Computed values

r2SCAN meta-GGA gives a Ga atom (bonded to 4 O; 2.39 Å from the defect) at interstitial H (charge -1; as a hydroxyl; nearest metals Ga at 2.4 Å, In at 2.6 Å, In at 2.8 Å, Ga at 2.8 Å and In at 2.8 Å) in amorphous InGaZnO4 of low density (5.53 g/cm³) (remark: such values missed their lab check; a learned potential made the glass; the structure isn't a minimum in HSE06; metals trap two of the electrons, and in HSE06 such forms are almost never as stable as charge +1; includes a lasting rearrangement of the glass) a quadrupole coupling C_Q of ⁷¹Ga of 8.1 MHz and a field-gradient asymmetry η of 0.30.